We ran DFT-r2SCAN on RhZrGe (Pnma) and found that its Ge-site Vzz is 0.99 ×10²¹ V/m², its EFG asymmetry parameter η at the Ge site is 0.92, its magnitude of the Ge quadrupole coupling constant is 4.68 MHz and its frequency of the uppermost Ge NQR line is 0.724 MHz.
When GdTbP2O8 (I-4m2) is calculated with DFT-r2SCAN, the E_form is -3.28 eV/atom.
When Cu4OF6 (P1) is calculated with DFT-r2SCAN, the atomic volume is 11.3 Å^3/atom.
We ran r2SCAN+rVV10 on La6SbP2Se3 (C2/m) and found that its Im ε_inter at ħω = 0.5 eV is 23, its Im ε_inter at ħω = 0.75 eV is 5.5, its Im ε_inter at ħω = 1 eV is 2.1, its Im ε_inter at ħω = 1.25 eV is 1.1, its Im ε_inter at ħω = 1.5 eV is 0.66 and its Im ε_inter at ħω = 2 eV is 2.3.
When BaRhNbO6 (C2) is calculated with DFT-HSE06, the calculated min. direct gap is 1.92 eV.
When In6Zr5 (Immm) is calculated with DFT-r2SCAN, the optical reflectivity R at 450 nm is 50 %, the optical reflectivity R at 550 nm is 51 %, the optical reflectivity R at 633 nm is 54 % and the optical reflectivity R at 650 nm is 55 %.
When Mo4W3Nb4 (C2/m) is calculated with DFT-r2SCAN, the atomic volume is 16.4 Å^3/atom.
We ran DFT-r2SCAN on In6ZnY (P4/mmm) and found that its average net Bader charge per Y atom is 1.48 e, its average net Bader charge per Zn atom is -0.05 e and its average net Bader charge per In atom is -0.24 e.
We ran DFT-r2SCAN on ordered Ag3Ga0.5Al0.5 (R-3) and found that its mean Ag Bader volume is 18.7 Å³, its mean Ga Bader volume is 16.1 Å³ and its mean Al Bader volume is 12.2 Å³.
We ran DFT-r2SCAN on Ti4TaMn (C2/m) and found that its E_form is -0.01 eV/atom.
When YScRuPd (F-43m) is calculated with DFT-r2SCAN, the unscreened free-carrier plasma energy ħω_p is 4.19 eV, the lowest volume plasmon energy Ep is 11.82 eV, the localized surface plasmon resonance quality factor −ε1/ε2 at 633 nm is 0.56, the solar absorptance αs (opaque) is 39 %, the T_lum (film thickness 10 nm) is 37 % and the average imaginary part of the interband relative permittivity (800–2500 nm) is 41.
We ran r2SCAN+U on CoZnP2O7 (P-1) and found that its C45 is -1.4 GPa, its C46 is 5.3 GPa and its C56 is -1.1 GPa.